{"compound": "As1 In3 P1 Sb1", "space_group": "Pm, no. 6", "method": "HSE06 hybrid DFT", "computed E_gap (HOMO-LUMO) [eV]": 0.163}
{"compound": "As1 In4 N2 P1", "space_group": "P-42m, no. 111", "system": "S dopant on a P site (SP), 1 in 4", "method": "r2SCAN meta-GGA", "computed E_gap (HOMO-LUMO) [eV]": 0.000}
{"compound": "magnesium mercury telluride (MgHg3Te4)", "space_group": "P-43m, no. 215", "system": "Ag dopant on a Hg site (AgHg), 1 in 12", "method": "DFT (PBEsol)", "computed E_gap (HOMO-LUMO) [eV]": 0.000}
{"compound": "Ca3BPO3", "space_group": "P63/mmc", "system": "neutral P interstitial, 48-atom cell", "method": "PBE0-1/3", "computed E_gap (HOMO-LUMO) [eV]": 2.272, "total spin moment m_s of the cell [Bohr magnetons]": 1, "max. atomic spin moment m_s [Bohr magnetons]": 0.177}
{"compound": "zinc tungsten nitride (Zn3WN4)", "space_group": "I-42m, no. 121", "system": "O dopant on a N site (ON), 1 in 16", "method": "HSE06 hybrid DFT", "remark": "doubtful: the run may have ended in a false, metastable or unconverged electronic or spin state", "computed E_gap (HOMO-LUMO) [eV]": 0.000}
{"compound": "Ba2MgAl2As4", "space_group": "P-1", "system": "Ag substituting for Mg, 1 in 4", "method": "optB88-vdW", "computed E_gap (HOMO-LUMO) [eV]": 0.000}
{"compound": "Cd2 Hg2 Se3 Te1", "space_group": "P1, no. 1", "method": "WC", "computed E_gap (HOMO-LUMO) [eV]": 0.000}
{"compound": "Cu2 S3 Si1", "space_group": "Cmc2_1, no. 36", "system": "Fe dopant on a Si site (FeSi), 1 in 6", "method": "DFT (PBEsol)", "computed E_gap (HOMO-LUMO) [eV]": 0.000}
{"compound": "vanadium niobium oxide (VNb4O12)", "space_group": "P1, no. 1", "system": "neutral missing O atom (Va_{O}) (site 12 of 12), 34-atom cell", "method": "HISS", "computed E_gap (HOMO-LUMO) [eV]": 2.299, "total spin moment m_s of the cell [Bohr magnetons]": 4, "max. atomic spin moment m_s [Bohr magnetons]": 1.536}
{"compound": "Cd3HgSe3Te", "space_group": "P3m1", "system": "Sb substituting for Cd (site 1 of 3), 16.7% Sb", "method": "HSE06 hybrid DFT", "computed E_gap (HOMO-LUMO) [eV]": 0.000}
{"compound": "As2 Ga2 In3 Sb3", "space_group": "Imm2, no. 44", "system": "neutral missing Ga atom (VGa) (site 1 of 2), 30-atom cell", "method": "HSE06 hybrid DFT", "computed E_gap (HOMO-LUMO) [eV]": 0.000}
{"compound": "aluminum nitride", "space_group": "R3m, no. 160", "system": "neutral missing Al atom (VAl) (site 1 of 5), 70-atom cell", "method": "DD-RSH-CAM", "computed E_gap (HOMO-LUMO) [eV]": 2.202, "total spin moment m_s of the cell [Bohr magnetons]": 3, "max. atomic spin moment m_s [Bohr magnetons]": 0.578}